formula  symmetry  functional  electrons per atom (filled shells, Np 5f)  band centre from the valence band top (filled shells, Np 5f) [eV]  electrons per atom (filled shells, F 2p)  band centre from the valence band top (filled shells, F 2p) [eV]
rhombohedral NpKCs2F6  No. 166  r2SCAN+U  4.2  -0.26  5.6  -5.77